Simulation summary

[PBE] β-silylpotassium (Pnma): magnetic moment = 0.00 μB per atom
[r²SCAN+U+rVV10] strontium molybdate(IV) (P2₁/m): largest atomic moment = 1.03 μB, magnetisation = 0.00 T, lead of parallel spins over the best other order = -105 meV per magnetic atom
[r²SCAN+rVV10] OsSBr₉ (R3): density = 4.21 g/cm³, cohesive energy = 2.37 eV/atom
[r²SCAN+rVV10] La₃NbS₆ (R3̄c): volume = 22.6 Å³ per atom